SevenNet-0 (machine-learned potential) predicts that TaNb5Mo6 in Immm (-3% biaxial strain in the (100) plane) has an energy relative to the unstrained cell of 18.46 meV/atom and a mean in-plane stress, positive in tension of -6.108 GPa.
TM gives monoclinic MoTiSSe3 in Pm, no. 6 (same cell size and shape as HfTiSSe3) a net magnetic moment of 0.29 μB/atom.
HSE06 hybrid DFT predicts that Cs5HF4 in C2/m has a calculated band gap of 4.69 eV.
PBEsol+SOC gives tetragonal PrIrSi in P4/nmm, no. 129 a net magnetic moment of 0.74 μB/atom.
WC predicts that hexagonal Zr3CN2 in P6_3/mmc, no. 194 (remark: doubtful: it includes the strain energy of another functional's geometry) has an energy relative to the P-6m2 order of -4.383 meV/atom.
PET-OMat-S (machine-learned potential) predicts that MgHg2S3 in Cc has a volume of 25.6 Å³/atom.
r2SCAN meta-GGA gives triclinic Pt7Ni4 in P-1, no. 2 (+2% equibiaxial strain in (010), other strain components zero) a density of states within about 0.4 eV of the Fermi level of 1.012 states/eV per atom, a spin polarisation near the Fermi level of -48.02 % and a largest spin moment on one atom of 1.037 μB.
GGA-PBEsol gives MgBe3Se4 in P-43m a static dielectric constant of 8.2.
DFT-LDA predicts that orthorhombic InWN3 in Pmc2_1, no. 26 has a calculated band gap of 0.84 eV.
GGA-PBEsol predicts that tetragonal CaMnSb2 in P4/nmm, no. 129 (ε_biax = +3% in the (001) plane) has a net magnetic moment of 0.00 μB/atom.
GGA-PBEsol gives cubic Cs3SO4H in P-43m, no. 215 ([111] axis strained uniaxially by +2%) a mean electron effective mass of 0.52 m_e.
LDA (VWN) predicts that tetragonal Co8Li3ZnGe4 in I4/mmm, no. 139 has a density of states within about 0.4 eV of the Fermi level of 0.675 states/eV per atom.
MACE-MPA-0 (machine-learned potential) gives PtCu5In4 in P3m1 a formation energy of 0.19 eV/atom.
Stillinger-Weber (force field) predicts that Cd3Zn3S2Se4 in Pm has a lowest optical phonon at the zone centre (negative if imaginary) of 62.84 cm⁻¹.
GGA-PBEsol gives a two-dimensional (2D) nanosheet of Sn2HfS6 (same cell size and shape as Sn2PtS6) (remark: without LO-TO splitting) a highest zone-center phonon frequency of 351 cm-1.
SCAN predicts that orthorhombic TaMnNi5Rh in Pmmm, no. 47 ([010] axis strained uniaxially by +1.6%) has a net magnetic moment of 0.68 μB/atom.
optB86b-vdW gives tetragonal MnAl2B2 in P4/mbm, no. 127 a formation energy of -0.17 eV/atom.
MACE-MPA-0 (machine-learned potential) gives rhombohedral Mg7SnO8 in R-3m, no. 166 a volume of 10.4 Å³/atom.
EAM (force field) gives tetragonal FePt8 in I4/mmm, no. 139 a lowest optical phonon at the zone centre (negative if imaginary) of 81.09 cm⁻¹.
EAM (force field) gives rhombohedral Ag2CuAl4 in R3m, no. 160 (remark: doubtful: it relaxed to a cell whose proportions differ from the given one's by over 8%) a shear modulus (Hill average) of 32.88 GPa, a Young's modulus (Hill average) of 89.44 GPa, an elastic constant C11 of 169.8 GPa, an elastic constant C12 of 90.00 GPa, an elastic constant C13 of 76.06 GPa and an elastic constant C33 of 141.4 GPa.
GGA-PBEsol predicts that orthorhombic Ni2Co7 in Immm, no. 71 (ε_biax = +2% in the (100) plane) has a longest distance from Co to its first shell of neighbours of 2.522 Å and a strain normal to the (100) plane of -1.151 %.
optB88-vdW predicts that IrRu7 in Fm-3m has a formation energy of 0.06 eV/atom.
DFT-LDA gives tetragonal Mn8Sn in I4/mmm, no. 139 ([001] axis strained uniaxially by +2%) a calculated band gap of 0.00 eV.
r2SCAN meta-GGA gives CsScS2 in P63/mmc (at 2 GPa) a volume of 25.0 Å³/atom.